DFT results

Measurements on Si2 Zr1 (Cmcm) find a density of 4.71 g/cm³. According to r²SCAN, orthorhombic Si2 Zr1 [Cmcm] has a mass density of 4.87 g cm⁻³, a decomposition energy (negative if stable) of -4 meV/atom, an atomisation energy per atom of 5.67 eV atom⁻¹ and an electronic density of states at the Fermi level N(EF) of 0.21 per eV per atom.
According to r²SCAN, cubic Ba2 Ca1 Mo1 O6 [Fm-3m] (no spin) has a mass density of 5.70 g cm⁻³ and an atomisation energy per atom of 5.83 eV atom⁻¹.
At the r²SCAN+rVV10 level, RbAlMo2O8 [P-3m1] shows a mass density of 3.69 g cm⁻³, a decomposition energy (negative if stable) of -5 meV/atom and an atomisation energy per atom of 5.72 eV atom⁻¹.
Experiment gives Ge1 Ta3 (Fe3P type, I-4) a density of 14.83 g/cm³ (X-ray density, X-ray powder diffraction). At the r²SCAN level, tetragonal Ge1 Ta3 [P42/n] shows a mass density of 14.81 g cm⁻³, a decomposition energy (negative if stable) of -39 meV/atom, an atomisation energy per atom of 7.27 eV atom⁻¹ and an electronic density of states at the Fermi level N(EF) of 0.47 per eV per atom.
At the r²SCAN+U+rVV10 level, rhombohedral Cr1 O3 V1 [R3c] shows a mass density of 5.09 g cm⁻³ and a decomposition energy (negative if stable) of 8 meV/atom.
At the r²SCAN+rVV10 level, tetragonal Ga3 Pt1 Th1 [I4mm] shows a mass density of 11.03 g cm⁻³, a decomposition energy (negative if stable) of -41 meV/atom, an atomisation energy per atom of 5.18 eV atom⁻¹ and an electronic density of states at the Fermi level N(EF) of 0.23 per eV per atom.
According to r²SCAN, La3Ni13B2 [P6/mmm] has a mass density of 8.36 g cm⁻³, a decomposition energy (negative if stable) of 5 meV/atom, an atomisation energy per atom of 5.03 eV atom⁻¹ and an electronic density of states at the Fermi level N(EF) of 0.47 per eV per atom.
According to r²SCAN+rVV10, monoclinic Ag12 In11 Nb1 Se36 Zn12 [Cm] has a mass density of 5.63 g cm⁻³, a decomposition energy (negative if stable) of 45 meV/atom and an atomisation energy per atom of 3.24 eV atom⁻¹.
At the GGA-PBEsol level, cubic Mo7 Sn1 W24 [Fm-3m] shows a mass density of 17.17 g cm⁻³, a decomposition energy (negative if stable) of 50 meV/atom and an electronic density of states at the Fermi level N(EF) of 0.38 per eV per atom.
When LuTaO4 (phase not stated) is measured, the density is 9.75 g/cm³. At the r²SCAN level, fergusonite LuTaO4 [C2/c] shows a mass density of 9.82 g cm⁻³, a decomposition energy (negative if stable) of -60 meV/atom and an atomisation energy per atom of 7.46 eV atom⁻¹.
According to r²SCAN+U, tetragonal Cr7 O48 Rh1 Sb8 Sr16 [I4/m] has a mass density of 6.10 g cm⁻³ and a decomposition energy (negative if stable) of 4 meV/atom.
According to r²SCAN+rVV10, tetragonal Hg2 In2 Na1 [I4/mmm] has a mass density of 8.27 g cm⁻³, a decomposition energy (negative if stable) of 57 meV/atom, an atomisation energy per atom of 1.70 eV atom⁻¹ and an electronic density of states at the Fermi level N(EF) of 0.42 per eV per atom.